Ag2SnTeS2 in Imm2 was studied in r2SCAN+rVV10, where its donor level depth E_C − E_D (hydrogenic model) equals 8.2 meV, its a_B* of a hydrogen-like donor equals 71.0 Å and its effective static dielectric constant seen by a point charge equals 12.3.